First-principles data

[r²SCAN+rVV10] AlNaPO₄F (space group C2/c), Ge_P center, 1 out of 4: total spin moment ms of the cell = 1 μ_B, highest spin magnetic moment among all atomic sites = 0.311 μ_B
[SOGGA] Sr₄TiCoO₈ (strontium titanium cobalt oxide) (space group Cmmm), Va_Sr⁰ center (site 2 of 2), supercell of 28 atoms: total spin moment ms of the cell = 4.003 μ_B, highest spin magnetic moment among all atomic sites = 1.119 μ_B